Simulation summary

amorphous HfO2 with 6.7 OH per nm², reaction O-H* + Y(MeCp)3 → O-Y(MeCp)2* + MeCpH (Y(MeCp)3 = tris(methylcyclopentadienyl)yttrium) at a full inhibitor layer of aniline (bound by aniline + OH* → C6H6N* + H2O; 4.2 per nm²), less one molecule per cell,, 1.19 nm² cell, gas at 10 Pa / transition-state theory on rev-vdW-DF2//r2SCAN+rVV10 (remark: not checked against measurements; a surface atom is drawn up, over an unknown barrier; an unconfirmed saddle; one patch of a glass that a learned potential made; with estimated vibrations) / log10 of the net rate per site in s⁻¹ at 150 °C, for this reaction in the absence of competing ones: -21.5 / log10 of the net rate per site in s⁻¹ at 250 °C, for this reaction in the absence of competing ones: -18.0 / log10 of the net rate per site in s⁻¹ at 350 °C, for this reaction in the absence of competing ones: -15.6
clean TiN(100) surface, reaction C4H10O3P* + H2 → BuPO3H2 + H* at a full inhibitor layer of butylphosphonic acid (bound by BuPO3H2 → PC4H10O3* + ½ H2; 5.6 per nm²), surface cell area 1.78 nm², p = 10 Pa / transition-state theory on r2SCAN+rVV10 (remark: this method missed its lab check on layers' densities and losses) / Arrhenius-form activation energy for release of the gaseous product from the surface at 250 °C: 1.65 eV / log10 of the prefactor of desorption of the gaseous product in s⁻¹ at 250 °C: 22.6 / lg(k_des/s⁻¹) for gaseous product desorption, T = 250 °C: 6.7
Si(100)-2×1 fully covered by H–Si–Si–NH2 dimers with the same orientation along the row, reaction [C4H9S]* + MoCl5 → Cl* + [C4H9S]MoCl4 at a full inhibitor layer of butanethiol (bound by BuSH + NH2* → C4H9S* + NH3; 3.4 per nm²), less one molecule per cell,, surface cell area 1.18 nm², p = 10 Pa / transition-state theory on HSE06-D3(BJ)//r2SCAN+rVV10 (remark: not checked against measurements; an unconfirmed saddle; its electronic state is in doubt; with estimated vibrations) / log10 of the net rate per site in s⁻¹ at 250 °C, for this reaction in the absence of competing ones: 0.3 / log10 of the net rate per site in s⁻¹ at 400 °C, for this reaction in the absence of competing ones: 0.1 / log10 of the net rate per site in s⁻¹ at 550 °C, for this reaction in the absence of competing ones: 0.0
amorphous SiO2 with a surface F density of 4.1 nm⁻², reaction F* + MoOCl4 → MoOFCl4* (bound by one of its O in the place of that F), surface cell area 1.45 nm², p = 10 Pa / transition-state theory on r2SCAN+rVV10 (remark: this method missed its lab check on sticking probabilities; one patch of a glass that a learned potential made; the slab has a lower form; with estimated vibrations) / log10 of the frequency factor for reaction of the adsorbed molecule in s⁻¹ at 250 °C: 12.1 / common logarithm of the forward reaction rate coefficient (per second, from the adsorbed state) at 250 °C: -1.6
Cu(111) (clean surface), reaction Mo(C6H6)2 → Mo(C6H6)* + C6H6*, 0.88 nm² supercell / optB88-vdW//r2SCAN+rVV10 (remark: not checked against measurements; a structure isn't fully relaxed) / final-state energy with products adsorbed, relative to reactants at infinite separation: -1.03 eV
Ru(0001)-(2×2)-O (0.25 ML, hcp sites), reaction Hf(OtBu)4 → C16H35HfO4* + H* (by C-H scission, on the surface's metal atoms; Hf(OtBu)4 = tetrakis(tert-butoxo)hafnium), surface cell area 1.76 nm², p = 10 Pa / transition-state theory on r2SCAN+rVV10 (remark: this method missed its lab check on sticking probabilities; with estimated vibrations) / base-10 logarithm of the reactive sticking coefficient, 250 °C: 0.0
a-Al2O3 slab with 7.2 surface OH per nm², reaction O-[C5H10F3Si]* + MoO2Cl2 → O-MoO2Cl* + [C5H10F3Si]Cl at a full inhibitor layer of (dimethylamino)dimethyl(3,3,3-trifluoropropyl)silane (bound by SiMe2(C2H4CF3)(NMe2) + H* → SiC5H10F3* + C2H7N; 1.8 per nm²), less one molecule per cell,, 1.11 nm² supercell / r2SCAN+rVV10 (remark: one patch of a glass that a learned potential made; the slab has a lower form) / reacting Si-Cl distance at the transition state: 2.42 Å / reacting Mo-O distance at the transition state: 1.99 Å / reacting Si-O distance at the transition state: 1.99 Å / reacting Mo-Cl distance at the transition state: 2.47 Å
W(110), with half a layer of O in threefold hollows (2×1), reaction MoO2Cl2 → MoO2Cl* + Cl*, 1.13 nm² cell / optB88-vdW//r2SCAN+rVV10 (remark: not checked against measurements; a structure isn't fully relaxed; other bonds change too) / energy change from isolated reactants to adsorbed products, surface annealed: -2.37 eV
disordered RuO2 layer on Ru(0001), with 3.8 OH per nm² (a model of ruthenium's native oxide), carrying the product of O-H* + MoOF4 → O-MoOF3* + HF, reaction MoOF3* + H2 → MoHOF2* + HF, 1.57 nm² supercell / r2SCAN+rVV10 (remark: one patch of a glass that a learned potential made) / d(Mo–H) of the new bond in the product: 1.70 Å
amorphous Si3N4 with 4.3×10¹⁴ cm⁻² NH2 and 4.3×10¹⁴ cm⁻² NH, reaction N-H* + Ru(EtCp)2 → N-Ru(EtCp)* + EtCpH (Ru(EtCp)2 = bis(ethylcyclopentadienyl)ruthenium) at a full inhibitor layer of pinacolborane (bound by HBpin + H* → BC6H12O2* + H2; 1.7 per nm²), less one molecule per cell,, surface cell area 1.16 nm², p = 10 Pa / transition-state theory on r2SCAN+rVV10 (remark: not checked against measurements; its edge-sharing tetrahedra may be unusually reactive; one patch of a glass that a learned potential made; the slab has a lower form; with estimated vibrations) / lg(k_des/s⁻¹) for gaseous product desorption, T = 250 °C: 8.9 / base-10 logarithm of the reactive sticking coefficient, 250 °C: -19.8
Co(0001) (clean surface), reaction Ru(EtCp)(dmpd) → C14H19Ru* + H* (by C-H scission; Ru(EtCp)(dmpd) = (2,4-dimethylpentadienyl)(ethylcyclopentadienyl)ruthenium), surface cell area 0.84 nm², p = 10 Pa / transition-state theory on rev-vdW-DF2//r2SCAN+rVV10 (remark: this method missed its lab check on sticking probabilities; a lower, reacted state exists; crowded by its periodic images; the saddle may be that of another motion) / Arrhenius activation energy of the reaction from the adsorbed state at 250 °C: 0.54 eV / common logarithm of the forward reaction rate coefficient (per second, from the adsorbed state) at 250 °C: 7.6 / log k_b (base 10, backward reaction, s⁻¹) at 250 °C: -0.4 / base-10 logarithm of the reactive sticking coefficient, 250 °C: -0.9
hydroxylated m-ZrO2(-111) surface (4.5 bridging OH/nm²), reaction [C2H3O2]* + HfCl4 → Cl* + [C2H3O2]HfCl3* at a full inhibitor layer of acetic acid (bound by AcOH + OH* → C2H3O2* + H2O; 4.5 per nm²), less one molecule per cell,, surface cell area 1.33 nm², p = 10 Pa / transition-state theory on r2SCAN+rVV10 (remark: not checked against measurements; a higher saddle may lie on the way; an unconfirmed saddle; in the adsorbed product the ligand only bridges to the surface; with estimated vibrations) / log k_b (base 10, backward reaction, s⁻¹) at 250 °C: 7.8